Compound  Symmetry  Case  Method  Remark  Electronic density of states near the Fermi level (within about 0.2 eV) [states/eV per atom]
Cs$_2$ZnF$_5$  P4/mmm, #123  -2% (001) biaxial strain  LDA  doubtful: the average over energy may be far from the value at the Fermi level itself, and can even change the other way  0.864